compound & symmetry & system & method & remark & result \\
\hline
vulcanite CuTe & Pmmn & - & HSE12s & doubtful & density of states within about 0.2 eV of the Fermi level 0.284 states/eV per atom \\
Na₃HCl₂ & P3̄m1, no. 164 & - & PET-MAD-S 1.6+D3(BJ) (machine-learned potential) & - & elastic constant C44 18.94 GPa; Poisson's ratio (Hill average) 0.227; longitudinal speed of sound in a polycrystal 4.741 km/s; transverse speed of sound in a polycrystal 2.819 km/s; elastic Debye temperature 347.0 K \\
LiRbGeF₆ & P312, no. 149 & applied [0001]–[11̄00] shear of +2.4% & DD-RSH-CAM & - & calculated band gap 13.97 eV \\
GeH & R3̄m, no. 166 & same cell size and shape as SiH & CAM-B3LYP & - & calculated smallest direct gap 5.103 eV \\
Mo₄B₂SnGe & P6̄m2, no. 187 & - & SCAN & - & density of states within about 0.2 eV of the Fermi level 0.446 states/eV per atom \\
AlB₂N₃ & Cm, no. 8 & at 10 GPa & r²SCAN+rVV10 & without LO-TO splitting & highest zone-center phonon 1358 cm-1 \\
PtSn₂S₃Se₃ & P3m1, no. 156 & - & r²SCAN+D3(BJ) & - & volume 23.0 Å³/atom \\
Cr₃VB₂ & Fmm2, no. 42 & +1.6% [001] uniaxial strain & WC & - & density of states within about 0.2 eV of the Fermi level 0.835 states/eV per atom \\
Ca₂Ba₂IBr₇ & Cm, no. 8 & - & PET-OMat-S+D3(BJ) (machine-learned potential) & - & lowest optical phonon at the zone centre (negative if imaginary) 11.44 cm⁻¹ \\
TaPt5 & C2/m & -3% biaxial strain in the (001) plane & PBEsol & - & lowest optical phonon at the zone centre (negative if imaginary) 108.1 cm⁻¹ \\
K₃SbSe₃ & R3m, no. 160 & - & r²SCAN & - & density 3.344 g/cm³; mean distance to the nearest neighbour 2.876 Å; lattice constant a 11.08 Å; lattice constant c 6.669 Å; mean distance from the Se site to its first shell of neighbours 2.562 Å \\
Ga₃InPAs₃ & R3m, no. 160 & +3% [11̄00] uniaxial strain & r²SCAN & - & lowest optical phonon at the zone centre (negative if imaginary) 43.62 cm⁻¹ \\